Simulation summary

According to r2SCAN+rVV10, a gain peak (mostly the Si-H stretch of SiH bonded to three Si) in the infrared difference spectrum (after less before, reacting groups only, field normal to the surface, 20 cm-1 line width) of the step SiH3CH3(g) → SiH2CH3* + H* (at neighbouring atoms of two dimers in one row (bare Si and bare Ge)) on clean Si(001)-2×1 (2.4 nm² cell) (remark: not checked against measurements; this method's intensities are noisy on Si and Ge, and weak ones by twofold or more; the product may have lower forms) has an infrared intensity gained (per cell, as that of one line of the same height) of 15 km/mol.
At the r2SCAN+rVV10 level, a gain peak (mostly the umbrella of CH3 bonded to In) in the infrared difference spectrum (after less before, reacting groups only, field normal to the surface, 20 cm-1 line width) of the step O-H* + InMe3 → O-InMe2* + CH4 on alpha-cristobalite SiO₂ (101) surface carrying 4.9 × 10¹⁴ single silanols/cm² (1.6 nm² surface cell) (remark: not checked against measurements; the product may have lower forms) shows an infrared intensity gained (per cell, as that of one line of the same height) of 1.4 km/mol.
According to r2SCAN+rVV10, a gain peak (mostly the N-H stretch of hydrogen-bonded NH2 bonded to Mo and Si) in the infrared difference spectrum (after less before, reacting groups only, field normal to the surface, 20 cm-1 line width) of the step Mo(CO)6 → Mo(CO)5* + CO on β-Si₃N₄(0001) with surface densities of 6.0 nm⁻² for NH₂ and 6.0 nm⁻² for NH (1.5 nm² surface cell) (remark: not checked against measurements; the product may have lower forms) has an infrared intensity gained (per cell, as that of one line of the same height) of 36 km/mol.
At the r2SCAN+rVV10 level, a gain peak (mostly the O-H stretch of weakly hydrogen-bonded OH bonded to two Hf) in the infrared difference spectrum (after less before, reacting groups only, field normal to the surface, 20 cm-1 line width) of the step O-H* + HfI4 → O-HfI3* + HI on hydroxylated m-HfO₂(1̄11) (2.3 terminal OH and 2.3 μ-OH per nm²) (1.3 nm² surface cell) (remark: not checked against measurements; the product may have lower forms) shows an infrared intensity gained (per cell, as that of one line of the same height) of 2.1 km/mol.